First-principles data

Task: estimate the rev-vdW-DF2 result for Cu₂Se₃ [#63].
Answer: density of states within about 0.2 eV of the Fermi energy 0.498 states/eV per atom

Task: estimate the DFT (LDA) result for SnAl₆Ag [#123] (on the lattice of AgGa6Sn) (remark: doubtful).
Answer: density of states within about 0.2 eV of the Fermi energy 0.435 states/eV per atom

Task: estimate the MGGAC result for NiPd₂WGe₂ [#115] (at 3 GPa).
Answer: density of states within about 0.2 eV of the Fermi energy 0.951 states/eV per atom

Q: What does r²SCAN+SOC give for Ti₄PbZnN₂ [#187]?
A: The density of states within about 0.2 eV of the Fermi energy is 0.579 states/eV per atom.

Q: What does LAK give for AlPt₃ [#221] (-1% biaxial strain in the (111) plane)?
A: The density of states within about 0.2 eV of the Fermi energy is 0.665 states/eV per atom, the average Fermi velocity is 3.933 10⁵ m/s, the ΔE vs. the undeformed cell is 3.692 meV per atom and the mean in-plane stress (negative in compression) is -4.011 GPa.

Task: estimate the LAK result for Ti₂Ca₂O₅ [#123] (on the lattice of Sr2Ti2O5).
Answer: density of states within about 0.2 eV of the Fermi energy 0.258 states/eV per atom

Q: What does OFR2 give for CuTa₂ [#69] (on the lattice of Ta2Au)?
A: The density of states within about 0.2 eV of the Fermi energy is 0.761 states/eV per atom and the average Fermi velocity is 4.556 10⁵ m/s.

Task: estimate the SOGGA result for USn [R-3m] (+2.4% uniaxial strain along [0001]).
Answer: density of states within about 0.2 eV of the Fermi energy 2.164 states/eV per atom, average Fermi velocity 2.540 10⁵ m/s, electron spin polarization in an energy window around E_F 48.97 %, largest local magnetic moment (spin contribution) 1.796 μ_B and uniaxial stress (tension positive) 4.601 GPa